Formula; System; Method; Remark; Result
amorphous Ga-Zn oxide (Ga:Zn = 1:1); "O atom (neighbours Ga at 1.79 Å (which has 4 O), Zn at 1.92 Å (4 O), Zn at 2.05 Å (5 O); 2.67 Å from the defect) at interstitial H (charge -1; as H on metal; nearest metals Ga at 1.6 Å, Zn at 1.7 Å, Zn at 2.7 Å, Ga at 2.7 Å and Ga at 3.2 Å)"; HSE06 on r2SCAN geometries; "such values missed their lab check; a learned potential made the glass; usually not the lowest form at this charge; includes a lasting rearrangement of the glass; the sign means little, as η is near 1"; "¹⁷O quadrupolar coupling constant C_Q -4.07 MHz; electric field gradient asymmetry parameter 0.89"
amorphous Ga-Zn oxide (Ga:Zn = 2:1); "O atom (bonded to 1 Ga and 2 Zn; to 2 Ga and 2 Zn without the defect; 2.51 Å from the defect) at an O vacancy with one H 3.0 Å away (charge -1; as H on metal; the missing O was bonded to 2 Ga and 2 Zn; the metals nearest to the vacant site are Ga at 1.1 Å, Ga at 1.7 Å, Zn at 2.5 Å, Ga at 3.2 Å and Zn at 3.4 Å)"; r²SCAN; "such values missed their lab check; a learned potential made the glass; metals trap two of the electrons; includes a lasting rearrangement of the glass"; "¹⁷O quadrupolar coupling constant C_Q 4.46 MHz; electric field gradient asymmetry parameter 0.88"
amorphous InZnO_x (In/Zn = 1/2); "O atom (bonded to 2 In and 1 Zn; 2.43 Å from the defect) at interstitial H (charge -1; as H on metal; nearest metals Zn at 1.6 Å, Zn at 1.9 Å, In at 2.2 Å, Zn at 3.0 Å and In at 3.4 Å)"; LAK on r2SCAN geometries; "such values missed their lab check; a learned potential made the glass; usually not the lowest form at this charge"; ¹⁷O quadrupolar coupling constant C_Q 4.36 MHz
amorphous InGaO_x (In/Ga = 3/1); "O atom (bonded to 3 In; 2.96 Å from the defect) at an O vacancy with one H 3.6 Å away (charge -1; as H on metal; the missing O was bonded to 3 In and 1 Ga; the metals nearest to the vacant site are Ga at 1.3 Å, In at 1.7 Å, In at 2.6 Å, In at 2.6 Å and In at 3.7 Å)"; LAK on r2SCAN geometries; "such values missed their lab check; a learned potential made the glass; metals trap two of the electrons, and in HSE06 such forms are almost never as stable as charge +1"; ¹⁷O quadrupolar coupling constant C_Q 4.40 MHz